Computed values

r2SCAN predicts that Ni2SmSb2 in No. 129 has an average Ni 2p3/2 screening shift of -0.03 eV.

r2SCAN gives Ca<sub>3</sub>NiN in #63 (element: Ni) an average Ni 2p3/2 screening shift of -0.02 eV.

r2SCAN predicts that CuNi2TbSi6 in No. 63 (element: Ni) has an average Ni 2p3/2 screening shift of 0.07 eV.